Crystal  Symmetry  System  Method  Result
RhSnS  No. 14  -  DFT-r2SCAN  mean separation ⟨d⟩ between tin and its 4 closest neighbors 2.652 Å
Mg<sub>2</sub>SnSiN<sub>4</sub>  No. 8  superlattice, 1/1 stacking  DFT-HSE06  mean separation ⟨d⟩ between tin and its 4 closest neighbors 2.041 Å; mean separation ⟨d⟩ between silicon and its 4 closest neighbors 1.811 Å